At the PET-OMat-S (machine-learned potential) level, the Sr-Ni-Cu compound SrNiCu2 (R3m, no. 160) shows a G_VRH of 26.36 GPa, a Young's modulus E in the Hill approximation of 68.93 GPa, an elastic stiffness coefficient c11 of 140.6 GPa, an elastic stiffness coefficient c12 of 57.37 GPa, an elastic stiffness coefficient c13 of 21.20 GPa and an elastic stiffness coefficient c33 of 86.00 GPa.
According to PET-OMAD-S (machine-learned potential), a neutral Ag vacancy (site 1 of 4) in Ag9Al2Sn (P4/mmm) (24-atom cell, from the pure elements) has an energy of formation of 0.6 eV.
According to BEEF-vdW, Br replacing Se (BrSe) (4-fold site) in Chevrel-phase LaMo6Se8 (1 out of 16) has a DOS near EF (about ±0.4 eV) of 0.321 states/eV per atom.
According to hybrid DFT (HSE06), the (001) surface of Ba5As2 (C2/c) (12.9 Å film) has an E_vac − EF of 2.4 eV.